Calculated properties

| compound | symmetry | case | method | remark | result |
|---|---|---|---|---|---|
| orthorhombic K2MgH3F | Immm | - | DFT-HSE06 | - | calculated smallest valence-to-conduction band gap at the same k-point 5.046 eV |
| rhombohedral NaScBi2O6 | R3 | (0001) plane strained biaxially by +3%, remaining dimensions unchanged | DFT-PBEsol | without LO-TO splitting | highest-frequency Γ mode without LO–TO splitting 503 1/cm |
| tetragonal V3W2Al | P4/mmm | - | DFT-PBEsol | - | single-crystal elastic constant C33 323.3 GPa; single-crystal elastic constant C44 73.65 GPa; direction-averaged ω_p 3.307 eV; ab-plane unscreened plasma frequency 3.474 eV; Drude plasma energy ħω_p along the c axis 2.946 eV; directionally averaged resistivity–mean free path product 14.78 10⁻¹⁶ Ω m² |
| tetragonal ZnAlBSe4 | I-4 | using the ZnAlBS4 cell parameters | DFT-r2SCAN | without LO-TO splitting | highest-frequency Γ mode without LO–TO splitting 644 1/cm |
| α-AgAlO2 | - | under biaxial strain of +0.75% in the (10-10) plane | DFT-r2SCAN | - | strain-induced change in total energy 1.586 meV per atom; mean in-plane stress σ_∥ (positive = tensile) 3.203 GPa |
| tetragonal SrAuPtSi2 | I-4m2 | using the SrAuCuSi2 cell parameters | WC | - | electronic DOS in a window of about ±0.2 eV centered on the Fermi energy 0.479 states/eV per atom |
| sinoite (Si2N2O) | - | - | DD-r2SCANH | - | calculated E_g 8.15 eV |
| SnGe3S2Se6 | Pm | - | DFT (LDA) | - | E_f -0.22 eV per atom |
| monoclinic ordered Sr0.75Ca0.25Sb2 | Cm | - | DFT-PBEsol | - | ρ 5.963 g/cm^3; mean nearest-neighbour distance 3.062 angstrom; lattice parameter along the a axis 9.543 angstrom; b lattice parameter 8.629 angstrom; unit cell dimension c 9.057 angstrom; conventional-cell β 107.5 deg |
| InGa3P3Bi | R3m | - | MACE-MPA-0 (machine-learned potential) | doubtful: the cell is unstable against strain in DFT | Voigt–Reuss–Hill shear modulus 14.16 GPa; E_Hill 39.05 GPa; single-crystal elastic constant C11 90.15 GPa; single-crystal elastic constant C12 40.22 GPa; single-crystal elastic constant C13 40.41 GPa; single-crystal elastic constant C33 67.20 GPa |
| monoclinic Cd2Ge2AsP3 | C2 | - | DD-r2SCANH | - | calculated smallest valence-to-conduction band gap at the same k-point 1.353 eV |
| monoclinic InGaSTe | Pm | - | AM05 | - | calculated smallest valence-to-conduction band gap at the same k-point 1.225 eV |
| tetragonal YZr2N3 | I4/mmm | (001) plane strained biaxially by +1%, remaining dimensions unchanged | SevenNet-0 (machine-learned potential) | without LO-TO splitting | highest-frequency Γ mode without LO–TO splitting 462 1/cm |
| hR24-WB3 | R-3m | - | r2SCAN+rVV10 | - | electronic DOS in a window of about ±0.2 eV centered on the Fermi energy 0.099 states/eV per atom |
| orthorhombic K2NaH2F | Cmcm | - | DFT-PBEsol | - | direction-averaged hole mass m_h (harmonic mean) 2.767 m_0; Voigt–Reuss–Hill shear modulus 15.02 GPa; E_Hill 36.87 GPa; Γ-point frequency of the computational cell's topmost phonon branch 821.4 1/cm; mixing energy relative to K3H2F and Na3H2F in the I4/mmm structure 25.04 meV per atom; Poisson's ratio (Voigt–Reuss–Hill average) 0.227 |
| orthorhombic Sc2NiZn | Amm2 | using the Y2NiZn cell parameters | DFT-PBEsol | without LO-TO splitting | highest-frequency Γ mode without LO–TO splitting 204 1/cm |